Computed values

YLuF6 (Fm-3m) by PBEsol → a 8.585 Å